orthorhombic cesium copper cadmium sulfide CsCuCdS2 (space group #67), lattice fixed to that of CsCuCdSe2 by r2SCAN meta-GGA => lowest zone-center optical phonon frequency (negative if imaginary) 13.24 cm^-1, orientationally averaged electronic relative permittivity ε_r,∞ 4.279, zero-frequency electronic refractive index (directional average) 2.068
Y4In2O (space group I4/mmm) by MACE-MPA-0 (machine-learned potential) => lowest zone-center optical phonon frequency (negative if imaginary) 63.02 cm^-1
orthorhombic CS2Sc4 (space group #65) by SevenNet-l3i5 (machine-learned potential) => lowest zone-center optical phonon frequency (negative if imaginary) 99.40 cm^-1
tetragonal GeSeSnTe (space group #99) by DFT-LDA => lowest zone-center optical phonon frequency (negative if imaginary) 37.26 cm^-1
monoclinic AtSSb (space group #11) by r2SCAN meta-GGA => lowest zone-center optical phonon frequency (negative if imaginary) 30.37 cm^-1, orientationally averaged electronic relative permittivity ε_r,∞ 8.427, zero-frequency electronic refractive index (directional average) 2.903
tetragonal ordered Si0.25Ge0.75O2 (space group #81) by r2SCAN meta-GGA => lowest zone-center optical phonon frequency (negative if imaginary) 43.34 cm^-1
tetragonal intermetallic TiCd2 (space group #129) by DFT (PBEsol) => lowest zone-center optical phonon frequency (negative if imaginary) 42.69 cm^-1, phonon-limited in-plane resistivity ρ_ab at room temperature 17.80 μΩ cm, c-axis resistivity due to electron-phonon scattering at room temperature 29.05 μΩ cm, λ 0.460, electron mean free path (EMFP) at room temperature 9.671 nm
Ga3AlPAs3 (space group R3m), -2.4% biaxial strain in the (11-20) plane by HSE06 hybrid DFT => lowest zone-center optical phonon frequency (negative if imaginary) 52.18 cm^-1
tetragonal Ag2CuSbSe4 (space group #121) by r2SCAN meta-GGA => lowest zone-center optical phonon frequency (negative if imaginary) 34.82 cm^-1, Tr(κ_L)/3 at room temperature 0.761 W m⁻¹ K⁻¹, lattice thermal conductivity perpendicular to the c axis at room temperature 0.798 W m⁻¹ K⁻¹, c-axis phonon thermal conductivity κ_ph at room temperature 0.686 W m⁻¹ K⁻¹, average κ_L at room temperature (isotopically pure) 0.762 W m⁻¹ K⁻¹
orthorhombic intermetallic AgCuAl2 (space group #47) by GAM => lowest zone-center optical phonon frequency (negative if imaginary) 65.87 cm^-1
orthorhombic F2HLi3 (space group #71) by DFT (PBEsol) => lowest zone-center optical phonon frequency (negative if imaginary) 233.5 cm^-1, orientationally averaged electronic relative permittivity ε_r,∞ 2.494, zero-frequency electronic refractive index (directional average) 1.579
ZrSi2C3 (space group Imm2), -2.4% biaxial strain in the (100) plane by DFT (PBEsol) => lowest zone-center optical phonon frequency (negative if imaginary) 173.2 cm^-1
YInO3 (space group P63/mmc), on the lattice of LaInO3 by r2SCAN meta-GGA => lowest zone-center optical phonon frequency (negative if imaginary) -79.94 cm^-1
ZrTiSe4 (space group P2/m) by rVV10 => lowest zone-center optical phonon frequency (negative if imaginary) -72.11 cm^-1
trigonal indium gallium aluminum arsenide In2GaAl3As6 (space group #156) by DFT (PBEsol) => lowest zone-center optical phonon frequency (negative if imaginary) 32.26 cm^-1, Tr(κ_L)/3 at room temperature 15.17 W m⁻¹ K⁻¹, lattice thermal conductivity perpendicular to the c axis at room temperature 18.80 W m⁻¹ K⁻¹, average κ_L at room temperature (isotopically pure) 15.20 W m⁻¹ K⁻¹
cubic intermetallic MnPd3 (space group #221), lattice fixed to that of MnNi3 by PET-OMat-S (machine-learned potential) => lowest zone-center optical phonon frequency (negative if imaginary) 228.8 cm^-1
Fe2NiGa (space group F-43m), on the lattice of Fe2NiSi by PET-OMat-S (machine-learned potential) => lowest zone-center optical phonon frequency (negative if imaginary) 231.6 cm^-1
rhombohedral HgSeTe3Zn3 (space group #160), lattice fixed to that of HgZn3STe3 by r2SCAN meta-GGA => lowest zone-center optical phonon frequency (negative if imaginary) 19.11 cm^-1
open-framework silicon (Si24), [010], [001] shear strain component = +3.38% by DFT (PBEsol) => lowest zone-center optical phonon frequency (negative if imaginary) 54.75 cm^-1
hexagonal cobalt silicide Co3Si (space group #194), +1% equibiaxial strain in (10-10) by PET-MAD-S 1.6 (machine-learned potential) => lowest zone-center optical phonon frequency (negative if imaginary) 68.66 cm^-1
rhombohedral intermetallic SrAg2Ga (space group #166), -1.6% uniaxial deformation along [1-100] by DFT (PBEsol) => lowest zone-center optical phonon frequency (negative if imaginary) 47.31 cm^-1
FeNiZn2 (space group P4/mmm) by DFT (PBEsol) => lowest zone-center optical phonon frequency (negative if imaginary) 144.4 cm^-1
hexagonal zirconium tungsten sulfide ZrWS4 (space group #187) by GFN1-xTB (tight binding) (remark: doubtful: it relaxed to a cell whose proportions differ from the given one's by over 8%) => lowest zone-center optical phonon frequency (negative if imaginary) 23.69 cm^-1
MgCd3SeTe3 (space group Pmm2) by PET-MAD-S 1.6 (machine-learned potential) => lowest zone-center optical phonon frequency (negative if imaginary) 30.28 cm^-1
rhombohedral bismuth telluride, +3% uniaxial deformation along [11-20] by rev-vdW-DF2 => lowest zone-center optical phonon frequency (negative if imaginary) 40.50 cm^-1
Ga3PAs2 (space group Pmm2) by r2SCAN meta-GGA => lowest zone-center optical phonon frequency (negative if imaginary) 63.04 cm^-1, Tr(κ_L)/3 at room temperature 34.30 W m⁻¹ K⁻¹, average κ_L at room temperature (isotopically pure) 35.01 W m⁻¹ K⁻¹
D03-ordered triiron aluminide, +1% equibiaxial strain in (001) by HSE06 hybrid DFT (remark: doubtful: the run may have ended in a false, metastable or unconverged electronic or spin state) => lowest zone-center optical phonon frequency (negative if imaginary) 94.67 cm^-1
cubic intermetallic HfPtNiZn (space group #216), +1% equibiaxial strain in (111) by DFT (PBEsol) => lowest zone-center optical phonon frequency (negative if imaginary) 102.3 cm^-1
BaMgBO3F (space group P-6) by r2SCAN meta-GGA => lowest zone-center optical phonon frequency (negative if imaginary) 134.7 cm^-1, orientationally averaged electronic relative permittivity ε_r,∞ 2.706, zero-frequency electronic refractive index (directional average) 1.645, double refraction (n_e − n_o) -0.025
trigonal CsF6GeLi (space group #149), -3% equibiaxial strain in (0001) by DFT (PBEsol) => lowest zone-center optical phonon frequency (negative if imaginary) 51.38 cm^-1
rhombohedral tin disulfide (space group #166), +1.5% uniaxial deformation along [1-100] by r2SCAN+D3(BJ) => lowest zone-center optical phonon frequency (negative if imaginary) 22.95 cm^-1
monoclinic As2BRb3 (space group #15), [001], [010] shear strain component = +3.6% by r2SCAN meta-GGA => lowest zone-center optical phonon frequency (negative if imaginary) 42.52 cm^-1, orientationally averaged electronic relative permittivity ε_r,∞ 4.202, zero-frequency electronic refractive index (directional average) 2.050